First-principles data

r2SCAN meta-GGA gives WSi (P2_13, #198) a shortest W–Si bond length of 2.43 Å. HSE06 hybrid DFT gives Np2NCl3 (C2/m, #12) a computed energy band gap of 1.6 eV. r2SCAN+U gives ZnMn11O16 (C222, #21) a 300 K effective density of valence-band states NV of 2.8e+20 per cm³, an E(VB) − E(VB−1) in the spin channel of the valence-band maximum of 0.01 eV and an energy separation between the spin-up and spin-down valence-band maxima of 0.08 eV. r2SCAN meta-GGA predicts that Pt2InSb (P-6m2) has a 5s orbital population per Sb atom (occupied states) of 1.7, a Sb 5s-band center vs. EF (occupied states) of -9.77 eV, a 5p orbital population per Sb atom (occupied states) of 3.1 and a Sb 5p-band center vs. EF (occupied states) of -4.12 eV. HSE06 hybrid DFT gives RbNaHg2Sb2 (P-3m1) a computed band gap including spin-orbit coupling of 0.00 eV. r2SCAN meta-GGA gives Rh4GaSb (Cmcm, #63) a DOS at the Fermi level of 0.70 per eV per atom. r2SCAN+rVV10 predicts that Na2MnCrTe4 (P2/m, #10) has a computed band gap Eg of the nonmetallic spin channel of 1.23 eV. r2SCAN meta-GGA gives Au2PdIn (F-43m, #216) an Au 5d PDOS at EF (states/eV/Au atom) of 0.089, a Pd 4d PDOS at EF (states/eV/Pd atom) of 0.25, an In 5s PDOS at EF (states/eV/In atom) of 0.098 and an In 5p PDOS at EF (states/eV/In atom) of 0.41. r2SCAN meta-GGA gives Ca2PtGa12 (P4/mmm, #123) a ρλ along the worst axis of 68.6 ×10⁻¹⁶ Ω m². r2SCAN meta-GGA predicts that Y2MgPt4Ga3 (P-4m2, #115) has a wavelength of the reflectance dip of 410 nm and a reflectivity at the dip of 34 %. r2SCAN meta-GGA predicts that Y3CoSi2 (Pnma, #62) has a Js of 0.009 T and a spin polarization at EF of 62 %. r2SCAN+rVV10 gives Zn(O2)Cl2 (P-1) an atomic volume of 19 Å^3/atom. r2SCAN meta-GGA predicts that YAu2Sb (I4/mmm, #139) has a shear modulus of 22.0 GPa, a Young's modulus E of 61.2 GPa, a Poisson's ratio ν of 0.39, a volumetric mass density of 11.5 g/cm3, a modulus of hydrostatic compression of 94.9 GPa and a Ranganathan–Ostoja-Starzewski anisotropy index of 0.30. r2SCAN meta-GGA gives TmCuSn (P6_3/mmc, #194) a formation energy of -0.6 eV/atom. HSE06 hybrid DFT predicts that (C4H6O2N2)(C4H4O4) (P-1) has a computed energy band gap of 4.0 eV. r2SCAN meta-GGA predicts that La2SF4 (P4_2/mnm, #136) has an electron effective mass m* of 2.80 m0. r2SCAN meta-GGA predicts that ScTa2NbC4 (P2/m, #10) has a 3d orbital population per Sc atom (occupied states) of 1.9, a 5d orbital population per Ta atom (occupied states) of 3.6, a 4d orbital population per Nb atom (occupied states) of 3.8, a 2p orbital population per C atom (occupied states) of 3.4 and a C 2p-band center vs. EF (occupied states) of -4.04 eV. r2SCAN meta-GGA predicts that Sr2CaSn5 (Cmcm, #63) has a mean imaginary dielectric constant ε₂ due to interband transitions at wavelengths of 800 to 2500 nm of 27. HSE06 hybrid DFT predicts that Ba3Rh2H12 (P-3m1, #164) has a computed energy band gap of 4.0 eV. r2SCAN+rVV10 shifted to the HSE06 gap predicts that C2H8N8O6 (P-1, #2) has a RI at 589 nm (vibration direction 40° from a) of 1.51, a RI at 589 nm (vibration direction 54° from a) of 2.02 and a principal index of refraction at λ = 589 nm with vibration direction 26° from c of 2.43. r2SCAN meta-GGA predicts that K6Ti2O7 (P2_1/c, #14) has a band gap Eg neglecting spin-orbit coupling (r2SCAN) of 4.12 eV. r2SCAN meta-GGA gives Pd15Cu4Ag (P4/mmm, #123) a shortest Pd–Cu bond length of 2.70 Å, a Pd–Pd nearest-neighbor distance of 2.70 Å and a shortest Pd–Ag bond length of 2.74 Å. r2SCAN meta-GGA predicts that Y2RhAu (Amm2, #38) has a formation energy of -0.9 eV/atom. r2SCAN meta-GGA predicts that Zr2MnIr (P4/mmm, #123) has an atomic volume of 18 Å^3/atom.